First-principles data

compound, case, functional, remark, O 1s binding energy relative to the average for oxygen in the defect-free film [eV]
amorphous InGaZnO4, "O atom (of a hydroxyl; neighbours In at 2.09 Å (which has 5 O), Zn at 2.09 Å (4 O), In at 2.27 Å (6 O); H at 1.001 Å; 1.0 Å from the defect) at interstitial H (charge +1; as a hydroxyl; nearest metals In at 2.4 Å, In at 2.7 Å, Zn at 2.8 Å, Ga at 2.8 Å and In at 2.9 Å)", r2SCAN ΔSCF, "a learned potential made the glass; without the cell's charged background, about 0.2 eV higher per unit of positive charge", 1.44